rev-vdW-DF2 run on reaction N2H4* + F* → NH2NH* + HF* on Mo(110) precovered with 7.1 F per nm², 1.12 nm² of surface per periodic cell (remark: this method missed its lab check on clean surfaces' barriers; the layer rearranges into a higher form than its reference, and a lower one may exist; an adsorbed state may be short-lived) finished: reverse activation barrier from the separately adsorbed products = 0.28 eV